## CsPbSb [Imm2, orthorhombic], temperature: 600, doping: 20
a constant relaxation time in r2SCAN with spin-orbit coupling results
n-type Seebeck coefficient S (CRTA, n = 10²⁰ cm⁻³, T = 600 K): -322 μV K⁻¹
constant-relaxation-time thermoelectric power for 10²⁰ holes/cm³ at 600 K: 253 μV K⁻¹

## LiH [Fm-3m], temperature: 600, bands: hse06, doping: 20
Boltzmann transport at a constant relaxation time (r2SCAN's bands fitted to HSE06's, with spin-orbit coupling) results
n-type Seebeck coefficient S (CRTA, n = 10²⁰ cm⁻³, T = 600 K): -196 μV K⁻¹
conductivity effective mass at an electron concentration of 10²⁰ cm⁻³ and 600 K: 0.31 mₑ
complexity factor Nv*K* at an electron doping level of 10²⁰ cm⁻³ and T = 600 K: 5.8
(S²σ)_max for electron doping (CRTA, τ = 10 fs, T = 600 K): 38.4 μW/(cm K²)
peak thermoelectric power factor (PF) for electrons along the most favorable axis at 600 K with a constant relaxation time of 10 fs: 38.4 μW/(cm K²)
ratio of the maximum n-type power factor along the best axis to the worst-axis power factor at the same carrier concentration and 600 K: 1.0

## PbTe [P6_3/mmc, hexagonal], temperature: 600, bands: hse06, doping: 20
Boltzmann transport at a constant relaxation time (r2SCAN's bands fitted to HSE06's, with spin-orbit coupling) results
n-type Seebeck coefficient S (CRTA, n = 10²⁰ cm⁻³, T = 600 K): -127 μV K⁻¹
conductivity effective mass at an electron concentration of 10²⁰ cm⁻³ and 600 K: 0.22 mₑ
complexity factor Nv*K* at an electron doping level of 10²⁰ cm⁻³ and T = 600 K: 4.4
(S²σ)_max for electron doping (CRTA, τ = 10 fs, T = 600 K): 29.9 μW/(cm K²)
peak thermoelectric power factor (PF) for electrons along the most favorable axis at 600 K with a constant relaxation time of 10 fs: 31.8 μW/(cm K²)
ratio of the maximum n-type power factor along the best axis to the worst-axis power factor at the same carrier concentration and 600 K: 1.2

## Janus SnSeS, temperature: 600, doping: 20
a constant relaxation time in r2SCAN with spin-orbit coupling results
n-type Seebeck coefficient S (CRTA, n = 10²⁰ cm⁻³, T = 600 K): -245 μV K⁻¹
constant-relaxation-time thermoelectric power for 10²⁰ holes/cm³ at 600 K: 325 μV K⁻¹